{"formula": "amorphous SiO2 with 4.1 OH/nm²", "case": "band of the rock of CH3 bonded to N (the 3rd highest in wavenumber of 4 such; one mode per cell) at the reacting site before the step O-H* + O-SiMe2(NMe2)* → (O)2SiMe2* + HNMe2 (earlier: SiMe2(NMe2)2 binds at O-H and loses NMe2 as HNMe2), cell covering 1.5 square nanometres", "xc": "DFT (PBEsol)", "remark": "not checked against measurements; one small patch, and a learned potential made the glass; rough, from few k-points", "in-plane IR intensity per cell (x + y) [km/mol]": 1.3}
{"formula": "wurtzite Al0.67Sc0.33N with Be on 18.8% of the cation sites and compensating vacancies on 6.25% of the N sites", "case": "stress-free, one quasi-random Al23Sc16Be9N45 cell", "xc": "DFT (PBEsol)", "remark": "the same calculation in r2SCAN+rVV10 missed its lab check", "ε∞,⊥": 5.44, "high-frequency dielectric constant parallel to the c axis": 5.81}
{"formula": "the aqueous cleavage of the Si-H bond of Si(SiH3)(CH3)(OH)-H (a cluster model of silicon with carbon) by F⁻", "case": "3 further explicit waters, etchant at 1 mol/L, associative path", "xc": "DLPNO-CCSD(T)/CBS//B3LYP-D4 plus ωB97M-V/SMD solvation", "remark": "this method missed its lab check; in ωB97M-V/SMD it lies below a neighboring minimum, so is no barrier from that side", "activation free energy from the separated reactants to the first transition state (Si–F bond formation) at 25 °C [kJ mol⁻¹]": 48.8, "free energy of the H-transfer transition state TS3 relative to the isolated reactants at 25 °C [kJ mol⁻¹]": 72.8}
{"formula": "[Bi(H3SiO4)(H2O)7]²⁺ dissolved in water", "case": "dodecahedral, singlet, ligand bound by 1 O, protonated at O ×3; ligand, in any protonation state: silicate", "xc": "B3LYP-D4/C-PCM with no outer waters", "distance from the most positive H to its bonded O atom [angstrom]": 0.972, "zero-point vibrational energy [kJ mol⁻¹]": 567.6, "number of atoms coordinated to Bi": 8}
{"formula": "amorphous In-Ga-Zn-O (In:Ga:Zn = 1:1:2)", "case": "Zn atom (neighbours O at 1.98, 1.99, 2.03, 2.05 and 2.29 Å; nearest metal Ga at 2.81 Å), quenched, defect-free, sample ID 1", "xc": "r2SCAN meta-GGA", "remark": "not checked against measurements; a learned potential made the glass", "Zn 1s binding energy shift in the initial-state approximation, relative to the Zn mean in the pristine film [eV]": -0.11}
{"formula": "Si in place of Hf at the 180° domain wall on (010) in polar orthorhombic (Pca21) Hf0.5Zr0.5O2", "case": "with the tetragonal pattern kept and the polar layers in register, cations ordered in planes that alternate along c, at -2% biaxial strain across the polar axis, charge 0, defect at (0, 0, 0) of the non-polar parent's cell, one defect per 53 Å² of wall", "xc": "HSE06 on r2SCAN+rVV10 geometries", "remark": "not checked against measurements", "absolute energy difference between the two domains [eV]": 0.005}
{"formula": "hydroxylated bixbyite In2O3(111), with 3.4 bridging OH per nm², after replacing 0.6 OH per nm² by Cl", "case": "simulation cell with a 1.78 nm² cross-section parallel to the surface", "xc": "rev-vdW-DF2//r2SCAN+rVV10", "change in vacuum level on surface modification, aligned to the potential in the slab interior [eV]": 0.34}
{"formula": "rhombohedral LaAlO3", "case": "Cu_i, in the most stable geometry along its diffusion pathway", "xc": "HSE06 hybrid DFT", "remark": "rough, as the host's stress is far from linear; depends on the cell's size; not checked against measurements", "V_rel (q = +2, EF = VBM) [Å³]": 16.0, "ΔV_rel (q = +2, EF = EC) [Å³]": 13.1}